Computed values

## amorphous GaZnO_x (Ga/Zn = 1/5), Zn atom (bonded to 4 O; 2.59 Å from the defect) at interstitial H (charge +1; as a hydroxyl; nearest metals Zn at 2.4 Å, Ga at 2.5 Å, Zn at 2.6 Å, Zn at 2.6 Å and Zn at 2.8 Å)
r2SCAN results
remark: such values missed their lab check; a learned potential made the glass; includes a lasting rearrangement of the glass
⁶⁷Zn quadrupole coupling constant (C_Q): -18.6 MHz
asymmetry parameter of the nuclear quadrupole interaction: 0.71